We ran HSE06 on r2SCAN geometries on 1/2[1-10](111) slip in CdS [F-43m] (in the glide set) (remark: not checked against measurements) and found that its unstable stacking fault energy (also relaxed sideways) is 591 mJ/m².
We ran r2SCAN on 1/2[1-10](111) slip in ZnS [F-43m] (in the shuffle set, with 10×10²⁰ free electrons per cm³) (remark: not checked against measurements) and found that its unstable stacking fault energy (relaxed only along the normal) is 820 mJ/m², its fraction of the slip at the energy's maximum (relaxed only along the normal) is 0.5 and its greatest restoring stress (relaxed only along the normal) is 7.06 GPa.
When slip on (10-10) with slip vector [0001] in CdSe [P63mc] (between atomic planes 2.51 Å apart) is calculated with LDA on r2SCAN geometries (remark: not checked against measurements; a relaxation didn't converge; the crystal came apart on this path, so it's no barrier to slip), the unstable stacking fault energy (relaxed only along the normal) is 1147 mJ/m².
When 1/3[-12-10](10-10) slip in Ru [P63/mmc] (under 3% tensile strain along the plane's normal, counting the work against that constant stress) is calculated with LDA on r2SCAN geometries (remark: not checked against measurements), the unstable stacking fault energy (relaxed only along the normal) is 981 mJ/m².
When 1/6[11-2](111) slip in BeTe [F-43m] (in the glide set) is calculated with LDA on r2SCAN geometries (remark: not checked against measurements), the unstable stacking fault energy (relaxed only along the normal) is 962 mJ/m² and the fault energy after the whole slip (relaxed only along the normal) is 17.0 mJ/m².
We ran PBEsol on r2SCAN geometries on 1/2[1-10](110) slip in GaP [F-43m] (remark: not checked against measurements) and found that its unstable stacking fault energy (also relaxed sideways) is 1658 mJ/m².
We ran PBEsol on r2SCAN geometries on 1/3[-12-10](10-11) slip in Zr [P63/mmc] (remark: not checked against measurements) and found that its unstable stacking fault energy (relaxed only along the normal) is 638 mJ/m².
When slip by 1/2[1-10] on (111) in C [Fd-3m] (in the shuffle set, with 2×10²⁰ free holes per cm³) is calculated with PBEsol on r2SCAN geometries (remark: not checked against measurements), the unstable stacking fault energy (also relaxed sideways) is 8880 mJ/m².